Computed values

ordered InP$_{0.8}$Sb$_{0.2}$ (R3m, No. 160) was studied in PET-OMat-S+D3(BJ) (machine-learned potential), where its lowest optical-branch frequency at the BZ center (negative for an imaginary mode) equals 26.28 1/cm. Within PET-OMat-S (machine-learned potential), BiPdHf (I4mm, No. 107) is found to have a lowest optical-branch frequency at the BZ center (negative for an imaginary mode) of 47.51 1/cm. Within PBE+D3(BJ), ZrHf$_{2}$S$_{3}$Se$_{3}$ (Cm, No. 8) is found to have a lowest optical-branch frequency at the BZ center (negative for an imaginary mode) of 53.60 1/cm. Within PET-OMat-S (machine-learned potential), ordered PbS$_{0.8}$Te$_{0.2}$ (C2/m, No. 12) is found to have a lowest optical-branch frequency at the BZ center (negative for an imaginary mode) of 12.02 1/cm. Within GGA-PBE, InGaAlP3 (Imm2) is found to have a lowest optical-branch frequency at the BZ center (negative for an imaginary mode) of 75.00 1/cm, an average ε$_{∞}$ of 10.00 and a static refractive index n(0) averaged over directions of 3.162. Al4PAsSb2 (R3m) was studied in MACE-MPA-0 (machine-learned potential), where its lowest optical-branch frequency at the BZ center (negative for an imaginary mode) equals 47.92 1/cm. Within MACE-MPA-0+D3(BJ) (machine-learned potential), ZrHfSr$_{2}$O$_{6}$ (I4/m, No. 87) is found to have a lowest optical-branch frequency at the BZ center (negative for an imaginary mode) of -84.38 1/cm. Within PET-OMat-S (machine-learned potential), LiGaSSe (Pmn21) is found to have a lowest optical-branch frequency at the BZ center (negative for an imaginary mode) of 34.68 1/cm. NiPtZr$_{2}$ (Amm2, No. 38) was studied in PET-OMat-S (machine-learned potential), where its lowest optical-branch frequency at the BZ center (negative for an imaginary mode) equals 115.4 1/cm. zinc silicon nitride (R3m, No. 160) was studied in PET-OMAD-S (machine-learned potential), where its lowest optical-branch frequency at the BZ center (negative for an imaginary mode) equals 177.6 1/cm. Al$_{3}$CuTi$_{2}$ (Cm, No. 8) was studied in EAM (force field), where its lowest optical-branch frequency at the BZ center (negative for an imaginary mode) equals 116.3 1/cm. ordered Zr$_{0.5}$Ti$_{0.5}$Si (Pmn2$_{1}$, No. 31) was studied in MACE-MPA-0 (machine-learned potential), where its lowest optical-branch frequency at the BZ center (negative for an imaginary mode) equals 128.7 1/cm. Within PET-OMat-S+D3(BJ) (machine-learned potential), AlIn$_{4}$As$_{2}$Sb$_{3}$ (R3m, No. 160) is found to have a lowest optical-branch frequency at the BZ center (negative for an imaginary mode) of 22.73 1/cm. MgBa$_{2}$ (I4/mcm, No. 140) was studied in MACE-MPA-0 (machine-learned potential), where its lowest optical-branch frequency at the BZ center (negative for an imaginary mode) equals -35.41 1/cm. Bi$_{2}$Sb$_{2}$Se$_{3}$Te$_{3}$ (Pm, No. 6) was studied in PBE+D3(BJ), where its lowest optical-branch frequency at the BZ center (negative for an imaginary mode) equals 44.11 1/cm. Y2ScInN4 (R3m) was studied in GGA-PBEsol, where its lowest optical-branch frequency at the BZ center (negative for an imaginary mode) equals 91.93 1/cm. ordered WGe$_{0.5}$Si$_{1.5}$ (Cmmm, No. 65) was studied in SevenNet-0 (machine-learned potential), where its lowest optical-branch frequency at the BZ center (negative for an imaginary mode) equals 56.81 1/cm. Within PET-OMAD-S (machine-learned potential), Cd3Zn2S3Se2 (R3m) is found to have a lowest optical-branch frequency at the BZ center (negative for an imaginary mode) of 28.79 1/cm. Al$_{3}$CuAg (P3m1, No. 156) was studied in EAM (force field), where its lowest optical-branch frequency at the BZ center (negative for an imaginary mode) equals 83.87 1/cm. Within GGA-PBE, AgCu3O2 (R-3m) is found to have a lowest optical-branch frequency at the BZ center (negative for an imaginary mode) of 80.49 1/cm. Within PET-MAD-S 1.6 (machine-learned potential), Ba4HgCdSn2 (R-3m) is found to have a lowest optical-branch frequency at the BZ center (negative for an imaginary mode) of 32.10 1/cm. Within GGA-PBE, ZnCo$_{2}$Fe (P4/mmm, No. 123) is found to have a lowest optical-branch frequency at the BZ center (negative for an imaginary mode) of 179.9 1/cm. Within PET-MAD-S 1.6 (machine-learned potential), Ga$_{6}$WTi (C2/m, No. 12) is found to have a lowest optical-branch frequency at the BZ center (negative for an imaginary mode) of 92.81 1/cm. Al$_{2}$NP (R3m, No. 160) was studied in PET-OMat-S (machine-learned potential), where its lowest optical-branch frequency at the BZ center (negative for an imaginary mode) equals 156.6 1/cm.